Calculated properties

r²SCAN+rVV10 predicts that PbS(111) [Fm$\bar{3}$m] with a MoO$_{2}$(100) [P4$_{2}$/mnm] overlayer has a shortest nearest-neighbour distance across the interface of 2.71 angstrom and an interfacial dipole shift of 1.62 eV.

r²SCAN+rVV10 predicts that La$_{2}$O$_{2}$S(0001) [P$\bar{3}$m1] with a NiAl(111) [Pm$\bar{3}$m] overlayer has a shortest nearest-neighbour distance across the interface of 1.83 angstrom and an interfacial dipole shift of 2.28 eV.

r²SCAN+rVV10 predicts that C(111) [Fd$\bar{3}$m] with a Ti$_{2}$AlN(0001) [P6$_{3}$/mmc] overlayer has a shortest nearest-neighbour distance across the interface of 2.09 angstrom.

r²SCAN+rVV10 gives CdCN$_{2}$(01$\bar{1}$2) [R$\bar{3}$m] with a Ni$_{2}$In$_{3}$(10$\bar{1}$0) [P$\bar{3}$m1] overlayer a shortest nearest-neighbour distance across the interface of 1.99 angstrom and an interfacial dipole shift of 0.06 eV.